According to LDA, tetragonal (P42/nmc) Hf0.5Zr0.5O2 with Sc on 12.5% of the cation sites and compensating vacancies on 3.12% of the O sites (clamped to the polar phase's (111) plane at -2% biaxial strain, in its own lowest orientation, one quasi-random Hf14Zr14Sc4O62 cell) (remark: not checked against measurements) has a direction-averaged optical permittivity of 5.33. At the LDA level, (Al, W) co-doped monoclinic Hf0.5Zr0.5O2 (P21/c) with 12.5% Al and 6.25% W on the cation sites (0 GPa, Hf13Zr13Al4W2O64 quasirandom supercell, single configuration) (remark: not checked against measurements) shows a direction-averaged optical permittivity of 5.12. At the PBEsol level, Hf0.5Zr0.5O2, tetragonal, S.G. P42/nmc, cation sites 6.25% Al and 6.25% Ta (0 GPa, Hf14Zr14Al2Ta2O64 quasirandom supercell, single configuration) (remark: not checked against measurements; the tetragonal cell is distorted, and is tetragonal only on average) shows a direction-averaged optical permittivity of 5.19. At the PBEsol level, polar orthorhombic Hf0.5Zr0.5O2 (space group Pca2_1) with 3.12% of the cations replaced by Lu and 3.12% by Ta (0 GPa, Hf15Zr15LuTaO64 quasirandom supercell, single configuration) (remark: not checked against measurements) shows a direction-averaged optical permittivity of 5.34. At the HSE06 level, polar orthorhombic (Pca21) HfO2 with Eu on 12.5% of the cation sites and compensating vacancies on 3.12% of the O sites (stress-free, one quasi-random Hf28Eu4O62 cell) (remark: not checked against measurements) shows a direction-averaged optical permittivity of 4.31. According to r²SCAN, monoclinic (P21/c) ZrO2 with Nd on 12.5% of the cation sites and compensating vacancies on 3.12% of the O sites (stress-free, one quasi-random Zr28Nd4O62 cell) (remark: not checked against measurements) has a direction-averaged optical permittivity of 4.73. At the r2SCAN+rVV10 level, cerium-doped ZrO2, monoclinic P21/c polymorph, 9.38% cation-site doping (0 GPa, Zr29Ce3O64 quasirandom supercell, single configuration) (remark: not checked against measurements) shows a direction-averaged optical permittivity of 5.06. According to HSE06, Hf0.5Zr0.5O2 (polar orthorhombic, Pca2_1) co-doped with La on 6.25% and Ge on 3.12% of cation sites, with charge-compensating vacancies on 1.56% of the O sublattice (0 GPa, Zr15Hf14La2GeO63 quasirandom supercell, single configuration) (remark: not checked against measurements) has a direction-averaged optical permittivity of 4.47. According to PBEsol, polar orthorhombic (Pca21) HfO2 with La on 3.12% of the cation sites and Nb on 3.12% of the cation sites (stress-free, one quasi-random Hf30LaNbO64 cell) (remark: not checked against measurements) has a direction-averaged optical permittivity of 5.20. According to r2SCAN+rVV10, tin-doped HfO2, monoclinic P21/c polymorph, 6.25% cation-site doping (0 GPa, Hf30Sn2O64 quasirandom supercell, single configuration) (remark: not checked against measurements) has a direction-averaged optical permittivity of 4.57. According to HSE06, tetragonal (P42/nmc) Hf0.5Zr0.5O2 with Te on 3.12% of the cation sites (stress-free, one quasi-random Zr16Hf15TeO64 cell) (remark: not checked against measurements; the tetragonal cell is distorted, and is tetragonal only on average) has a direction-averaged optical permittivity of 4.60. At the LDA level, polar orthorhombic (Pca21) Hf0.5Zr0.5O2 with Gd on 3.12% of the cation sites, Sc on 3.12% of the cation sites and compensating vacancies on 1.56% of the O sites (stress-free, one quasi-random Hf15Zr15GdScO63 cell) (remark: not checked against measurements) shows a direction-averaged optical permittivity of 5.28.